Simulation summary

Au$_4$In$_4$Sn$_3$Sb (Pm, monoclinic) / MACE-MPA-0 (machine-learned potential) / transverse sound velocity v$_t$ of the polycrystalline aggregate 1.201 km s⁻¹ / θ$_D$ from elastic constants 137.2 K
Sn3SiO8 (P2/m) / DFT-PBE / mean nearest-neighbour (NN) distance of tin for a coordination number of 6 2.074 angstrom